Computed values

| formula | system | functional | remark | result |
|---|---|---|---|---|
| interstitial O atom in the vicinity of the a-ZrO2/a-Al2O3 interface | 5.3 Å into the amorphous ZrO2 from interface 1, bonded to 1 O + 2 Zr at charge +2, bonded to 3 Zr at charge -2, Fermi level at the VBM of amorphous ZrO2, against O2 molecules | HSE06 | one site in one model; not converged with the cell's size; its depth differs with its charge; not checked against measurements | E^f (q = -1) 3.18 eV; E^f (q = -2) 4.10 eV |
| GaN (gallium mononitride) | (Ga_i–P_N) defect complex, μ_tot(q = +3) = 0 μB, μ_tot(q = +2) = 1 μB, q = +3 in a metastable atomic configuration | HSE06 | one charge is never the lowest (negative U) | mass-weighted lattice relaxation ΔQ between the +3 and +2 charge states 4.65 amu^½ Å; maximum atomic displacement between charge states +3 and +2 0.34 angstrom |
| zinc-blende ZnS(110), with one H2S for each top Zn, a third of them split into SH and H | Cl atom (bonded to Mo; one of 2 alike) of intact adsorbed MoO2Cl2, coverage 0.82 per nm² | r²SCAN on r²SCAN+rVV10 geometries | the surface is metastable, as it has a lower form | ground-state Bader charge of Cl -0.56 e; Bader charge on Cl in the core-hole state, including the charge of the hole 0.07 e; Bader electrons gained by the adsorbate upon core-hole creation (overestimates the charge transfer) 0.18; highest minus lowest initial-state Cl 2p3/2 core-level shift (CLS) among like atoms 0.15 eV |
| Si(100)-(2×1), with one H on each dimer atom | reaction Si-H* + SiH2(NHtBu)2 → Si-SiH2(NHtBu)* + tBuNH2 (ligand exchange on a hydrogen-ended surface), 1.18 nm² cell | HSE06-D3(BJ)//r²SCAN+rVV10 | not checked against measurements | reactant adsorption energy (negative if bound) -0.71 eV; net energy change from isolated reactants to isolated products 0.03 eV; reaction energy from separated reactants to separated products at the most favorable site found -0.06 eV; relative energy of the adsorbed product state before desorption (separated reactants = 0) -0.30 eV; ΔE_des (gaseous product) 0.33 eV |
| CH3CH2CH2CH adsorbate on a Mo/Si-terminated (110) slab of tetragonal MoSi2 | - | rev-vdW-DF2 | - | shortest C–Si bond length between adsorbate and surface 1.94 angstrom; shortest C–Mo bond length between adsorbate and surface 2.43 angstrom; shortest H–Mo bond length between adsorbate and surface 1.96 angstrom; d_C–H of the adsorbed species 1.19 angstrom; max. C-C bond length (adsorbate) 1.53 angstrom |
| aqueous conversion of [Fe(C2H4NO2)(OH)(H2O)3] (octahedral, quintet, ligand bound by 1 amine N and 1 carboxyl O) to [Fe(C2H4NO2)(OH)(H2O)] (tetrahedral, quintet, ligand bound by 1 amine N and 1 carboxyl O) | balanced by liquid water; ligand, in any protonation state: glycinate | ωB97M-V/SMD//B3LYP-D4 with no outer waters | not checked against measurements | ΔG° at 25 °C 7.8 kJ mol⁻¹ |
| amorphous multicomponent oxide with In, Ga and Zn cations in a mole ratio of 1:2:1 | O atom (bonded to 1 In, 1 Ga and 1 Zn; 3.15 Å from the defect) at an O vacancy holding two H (charge +2; as one H on metal and a hydroxyl; the missing O was bonded to 2 In, 1 Ga and 1 Zn; nearest metals Zn at 2.0 Å, In at 2.2 Å, In at 2.3 Å, Ga at 2.5 Å and In at 3.4 Å) | HSE06 on r²SCAN geometries | such values missed their lab check; a learned potential made the glass | electric quadrupole coupling constant C_Q of the O-17 nucleus 3.98 MHz |
| amorphous oxide of In and Zn in the atomic ratio 2:1 | In atom (bonded to 6 O; 3.93 Å from the defect) at interstitial H (charge -1; as H on metal; nearest metals In at 1.8 Å, In at 2.1 Å, In at 2.4 Å, Zn at 3.0 Å and Zn at 3.1 Å) | r²SCAN | not checked against measurements; a learned potential made the glass; usually not the lowest form at this charge; without the cell's charged background, about 0.2 eV higher per unit of positive charge; with the core hole its sign may differ | initial-state ΔBE(In 1s) vs. the In mean in the defect-free film -1.06 eV; initial-state ΔBE(In 1s) vs. the same atom without the defect -0.30 eV |